DFT results

At the DFT-LDA level, CdCl2-type CdBr2 (space group R-3m) (+3% uniaxial strain along [11-20]) shows a strain energy Es of 3.033 meV per atom and a longitudinal stress in uniaxial tension (+) or compression (−) of 1.223 GPa.
According to r²SCAN, body-centered tetragonal In (uniaxial strain ∥ [100]: -2.4%) (remark: doubtful: the k-mesh, or the interpolation on it, may be too coarse) has a strain energy Es of 0.146 meV per atom and a longitudinal stress in uniaxial tension (+) or compression (−) of -0.417 GPa.
At the GGA-PBE level, L12 MgAg₃ (-0.8% biaxial strain parallel to (001)) (remark: doubtful) shows a strain energy Es of 0.520 meV per atom.
At the DFT-LDA level, NaN3 (space group R-3m) (+1.6% biaxial strain in the (0001) plane, other dimensions held) shows a strain energy Es of 1.265 meV per atom and a mean in-plane stress σ∥ (positive = tensile) of 0.901 GPa.
At the r²SCAN level, B1 SrS (uniaxial strain ∥ [111]: +3.6%) shows a strain energy Es of 7.472 meV per atom and a longitudinal stress in uniaxial tension (+) or compression (−) of 2.654 GPa.
According to revPBE, face-centered cubic Ag (+1.5% biaxial strain parallel to (001)) (remark: doubtful: the k-mesh, or the interpolation on it, may be too coarse) has a strain energy Es of 0.685 meV per atom and a mean in-plane stress σ∥ (positive = tensile) of 0.497 GPa.
At the DFT-LDA level, Nb (space group Im-3m) (+1.5% biaxial strain in the (001) plane) (remark: doubtful) shows a strain energy Es of 5.804 meV per atom.
At the PET-OMAD-S (machine-learned potential) level, beta-Sn (space group I4₁/amd) (-2.4% biaxial strain parallel to (001)) shows a strain energy Es of 12.07 meV per atom and a mean in-plane stress σ∥ (positive = tensile) of -3.175 GPa.
According to GGA-PBEsol, MgZnSe₂ (space group R3̄m) (+1.12% [112̄0]/[0001] shear strain) has a strain energy Es of 0.249 meV per atom and a shear stress component of 0.369 GPa.
At the PET-MAD-S 1.6 (machine-learned potential) level, zinc-blende GaAs (space group F-43m) (+2.4% biaxial strain in the (001) plane, other dimensions held) shows a strain energy Es of 11.11 meV per atom and a mean in-plane stress σ∥ (positive = tensile) of 3.108 GPa.
At the GFN1-xTB (tight binding) level, B1 PbSe (under biaxial strain of -2.4% in the (001) plane, other dimensions fixed) shows a strain energy Es of 28.83 meV per atom and a mean in-plane stress σ∥ (positive = tensile) of -7.863 GPa.
According to PET-OMAD-S+D3(BJ) (machine-learned potential), GaBNAs (space group P6̄m2) (+0.5% biaxial strain parallel to (0001)) has a strain energy Es of 1.218 meV per atom and a mean in-plane stress σ∥ (positive = tensile) of 2.550 GPa.
According to PET-MAD-S 1.6 (machine-learned potential), B2 CoAl (+0.75% biaxial strain parallel to (111)) has a strain energy Es of 1.575 meV per atom and a mean in-plane stress σ∥ (positive = tensile) of 2.958 GPa.
According to PET-OMAD-S (machine-learned potential), Ge₂Si (space group I4₁/amd) (+3% biaxial strain parallel to (001)) has a strain energy Es of 13.65 meV per atom and a mean in-plane stress σ∥ (positive = tensile) of 3.226 GPa.
At the PET-OMAD-S (machine-learned potential) level, α-Ti (space group P63/mmc) (-1.2% biaxial strain in the (0001) plane) shows a strain energy Es of 3.100 meV per atom and a mean in-plane stress σ∥ (positive = tensile) of -2.208 GPa.
At the MACE-MPA-0 (machine-learned potential) level, Au₂S (space group Pn3̄m) (under biaxial strain of +2% in the (001) plane, other dimensions fixed) shows a strain energy Es of 7.532 meV per atom and a mean in-plane stress σ∥ (positive = tensile) of 2.289 GPa.